Randomly distributed Al vacancies in intermetallic RuAl [#221] (12% of Al sites or 6.1 defects per 100 total sites, initial magnetic moments parallel) was studied in DFT (PBEsol) (remark: relaxed without spin), where its typical nearest-neighbor distance d(Al–Al) equals 2.87 angstrom, its typical distance d(Al–Ru) to the closest Ru atom equals 2.53 angstrom and its typical nearest-neighbor distance d(Ru–Ru) equals 2.82 angstrom.